Simulation summary

Crystal  Space group  Method  Conduction-band effective mass [m₀]
hafnium germanate  P-421m, #113  rSCAN  0.48
CsKPdH2  I4mm, #107  r2SCAN meta-GGA  0.40